Task: estimate the HSE06 hybrid DFT result for substitutional As on the Sb site in Ti10Al3Sb3 (P-62m, No. 189) (substitution level 1/6).
Answer: density of states N(E) averaged over approximately EF ± 0.4 eV 0.484 states/eV per atom

Task: estimate the r2SCAN meta-GGA result for a neutral Au monovacancy in MnAu2Al (P6_3/mmc, No. 194) (32 atoms per supercell).
Answer: density of states N(E) averaged over approximately EF ± 0.4 eV 0.325 states/eV per atom, DOS spin polarization near EF -12.82 %, total magnetic moment per cell 34.49 μB and largest atomic spin magnetic moment 4.450 μB

Task: estimate the HSE06 hybrid DFT result for a neutral Al antisite on the Pt site in Mo3Co2PtAl2 (Pm, No. 6) (32 atoms per supercell).
Answer: density of states N(E) averaged over approximately EF ± 0.4 eV 0.391 states/eV per atom, DOS spin polarization near EF 5.40 %, total magnetic moment per cell 17.47 μB and largest atomic spin magnetic moment 2.124 μB

Q: What does HSE06 hybrid DFT give for Sb substituting for Ge (site 1 of 3) in MgLa2Ir3Ge4 (C222) (1 in 12)?
A: The density of states N(E) averaged over approximately EF ± 0.4 eV is 0.423 states/eV per atom.

Task: estimate the GGA-PBEsol result for substitutional Li on the Nb site in C15 NbCo2 (Fd-3m, No. 227) (substitution level 1/8).
Answer: density of states N(E) averaged over approximately EF ± 0.4 eV 1.418 states/eV per atom and DOS spin polarization near EF -3.69 %

Task: estimate the r2SCAN meta-GGA result for a neutral Hf monovacancy in CuInHfO4 (Pmc2_1, No. 26) (28 atoms per supercell).
Answer: density of states N(E) averaged over approximately EF ± 0.4 eV 0.268 states/eV per atom

Task: estimate the r2SCAN+SOC result for YTiAu6 (Pmm2, No. 25).
Answer: density of states N(E) averaged over approximately EF ± 0.4 eV 0.475 states/eV per atom

Task: estimate the BEEF-vdW result for Sn substituting for Co in CoPt3 (Pm-3m) (1 in 8).
Answer: density of states N(E) averaged over approximately EF ± 0.4 eV 1.231 states/eV per atom, DOS spin polarization near EF -40.47 %, total magnetic moment per cell 21.06 μB and largest atomic spin magnetic moment 2.023 μB

Q: What does TM give for substitutional Au on the Pt site (site 2 of 2) in α-NbPt3 (substitution level 1/24)?
A: The density of states N(E) averaged over approximately EF ± 0.4 eV is 0.580 states/eV per atom.

Q: What does optB88-vdW give for a neutral H interstitial in HfTaTi2Se8 (Cm) (36-atom cell)?
A: The density of states N(E) averaged over approximately EF ± 0.4 eV is 0.421 states/eV per atom.

Q: What does DFT-LDA give for a neutral Rh monovacancy (4-fold site) in La2Rh3AuGa4 (P-4m2, No. 115) (30 atoms per supercell)?
A: The density of states N(E) averaged over approximately EF ± 0.4 eV is 0.700 states/eV per atom.

Task: estimate the GGA-PBEsol result for a neutral Mo antisite on the Ir site (site 2 of 2) in VMoIr6 (P-6m2, No. 187) (24 atoms per supercell).
Answer: density of states N(E) averaged over approximately EF ± 0.4 eV 0.587 states/eV per atom

Task: estimate the GGA-PBEsol result for a neutral W antisite on the Mo site in ordered W0.5Mo0.5Si0.5Ge1.5 (Amm2, No. 38) (36 atoms per supercell).
Answer: density of states N(E) averaged over approximately EF ± 0.4 eV 0.227 states/eV per atom

Task: estimate the r2SCAN+SOC result for substitutional Zn on the Pd site in PdSe2 (Pa-3, No. 205) (substitution level 1/8).
Answer: density of states N(E) averaged over approximately EF ± 0.4 eV 0.537 states/eV per atom

Task: estimate the HSE06 hybrid DFT result for substitutional Sn on the Si site in Ir2Si (Pnma, No. 62) (substitution level 1/8).
Answer: density of states N(E) averaged over approximately EF ± 0.4 eV 0.327 states/eV per atom

Q: What does GGA-PBEsol give for La2ScPt3Si4 (P-4m2, No. 115)?
A: The density of states N(E) averaged over approximately EF ± 0.4 eV is 0.437 states/eV per atom.

Task: estimate the GGA-PBEsol result for substitutional Al on the Nb site in L12 NbRu3 (Pm-3m, No. 221) (25% Al doping).
Answer: density of states N(E) averaged over approximately EF ± 0.4 eV 1.156 states/eV per atom

Q: What does GGA-PBEsol give for Re substituting for Ti (site 1 of 2) in TiAl3 (I4/mmm) (25% Re)?
A: The density of states N(E) averaged over approximately EF ± 0.4 eV is 0.463 states/eV per atom.

Task: estimate the HSE06 hybrid DFT result for Ba2S (P4/nmm, No. 129).
Answer: density of states N(E) averaged over approximately EF ± 0.4 eV 0.629 states/eV per atom

Q: What does r2SCAN meta-GGA give for substitutional Zr on the Hf site in ScHf2N3 (P-3m1, No. 164) (substitution level 1/8)?
A: The density of states N(E) averaged over approximately EF ± 0.4 eV is 0.263 states/eV per atom.

Q: What does r2SCAN meta-GGA give for AuAsTe (P2_1/c, No. 14)?
A: The density of states N(E) averaged over approximately EF ± 0.4 eV is 0.236 states/eV per atom.

Task: estimate the r2SCAN meta-GGA result for Zr10Mo10BC14 (P1, No. 1).
Answer: density of states N(E) averaged over approximately EF ± 0.4 eV 0.436 states/eV per atom

Task: estimate the HSE06 hybrid DFT result for Mg5InY8Ga2 (Cmmm) (close pair).
Answer: density of states N(E) averaged over approximately EF ± 0.4 eV 0.613 states/eV per atom

Q: What does HSE06 hybrid DFT give for a neutral B vacancy in Ru4Al3B2 (P4/mmm) (36-atom cell)?
A: The density of states N(E) averaged over approximately EF ± 0.4 eV is 0.265 states/eV per atom.

Q: What does r2SCAN+rVV10+SOC give for La6Pt4CuAuIn6 (P-62m)?
A: The density of states N(E) averaged over approximately EF ± 0.4 eV is 0.559 states/eV per atom.

Task: estimate the GGA-PBEsol result for a neutral Ca monovacancy in Ca2RhPd (Fm-3m, No. 225) (32 atoms per supercell).
Answer: density of states N(E) averaged over approximately EF ± 0.4 eV 0.402 states/eV per atom

Task: estimate the GGA-PBEsol result for a neutral S vacancy in Pb2CdSSe2 (I4mm) (30-atom cell).
Answer: density of states N(E) averaged over approximately EF ± 0.4 eV 0.067 states/eV per atom

Task: estimate the r2SCAN+D3(BJ)-ATM result for Zr5N5O2 (C2/m).
Answer: density of states N(E) averaged over approximately EF ± 0.4 eV 0.110 states/eV per atom

Task: estimate the r2SCAN meta-GGA result for Y6ZnTe3S2 (C2/m, No. 12).
Answer: density of states N(E) averaged over approximately EF ± 0.4 eV 0.393 states/eV per atom

Task: estimate the N12 result for Zn substituting for Ga (5-fold site) in La2Cu4Ga3Sn (C222) (1 in 9).
Answer: density of states N(E) averaged over approximately EF ± 0.4 eV 0.577 states/eV per atom

Task: estimate the N12 result for TiSnS4 (P2_1/c, No. 14).
Answer: density of states N(E) averaged over approximately EF ± 0.4 eV 0.403 states/eV per atom

Task: estimate the HSE06 hybrid DFT result for substitutional F on the O site in NbO (Pm-3m, No. 221) (substitution level 1/12).
Answer: density of states N(E) averaged over approximately EF ± 0.4 eV 0.336 states/eV per atom